Simulation summary

HSE06 predicts that a Mg dopant on a Si site (MgSi) in α-quartz silicon(IV) oxide (remark: this charge state isn't settled) has a closest magnesium–oxygen distance, charge state +3 of 1.96 angstrom, a Mg displacement from the ideal lattice site, charge state +3 of 2.26 angstrom, a closest magnesium–oxygen distance, charge state +1 of 1.88 angstrom, a Mg displacement from the ideal lattice site, charge state +1 of 0.24 angstrom, a closest magnesium–oxygen distance, charge state -1 of 1.84 angstrom and a Mg displacement from the ideal lattice site, charge state -1 of 0.37 angstrom.

transition-state theory on rev-vdW-DF2//r2SCAN+rVV10 (no better than guessing on published processes) gives the initial uptake of MoCl5 after the inhibitor butanoic acid (100 Pa; a layer with a one-molecule gap in each cell wherever it stays) on clean W(110) vs. a-Si3N4, σ(NH2) = 4.3 nm⁻², σ(NH) = 4.3 nm⁻² (precursor partial pressure 10 Pa) (remark: this method missed its lab check on sticking probabilities; first steps on ideal surfaces, not a film's selectivity; one patch of a glass that a learned potential made; the slab has a lower form; this approach missed its lab check on selectivity; uptake on Si3N4 is rough; uptake on W(110) is rough) a log10 of the ratio of the uptake rate on W(110) to that on Si3N4 at 250 °C of 11.2.

HSE06 predicts that P on Si's site next to a vacancy of N in β-Si3N4 (space group P63/m) (charge +1, spin 1/2, on the N site with 3 Si at a mean 1.74 Å, about C1 symmetry, nucleus: N with 3 Si at 1.72 to 1.74 Å, 4.48 Å from the atom with the most spin) (remark: this charge is never the stable one) has a nitrogen-14 hyperfine interaction tensor eigenvalue closest to zero of 10.7 MHz, an intermediate-magnitude principal value of the ¹⁴N hyperfine tensor of 10.8 MHz, a principal ¹⁴N hyperfine coupling constant of largest magnitude of 20.5 MHz and a core contribution to A_iso(¹⁴N) of -2.95 MHz.

r2SCAN-D4//ωB97X-D3(BJ) gives the product complex of the gas-phase reaction SiCl3(CH2CH2CH3) + Si(NH2)4 → Si(NH2)3(NHSiCl2(CH2CH2CH3)) + HCl (singlet; second reactant: a molecular model of an amino group; surface modeled: silicon nitride) (remark: not checked against measurements) an enthalpy at 298 K with respect to the infinitely separated reactants of -35.9 kJ/mol.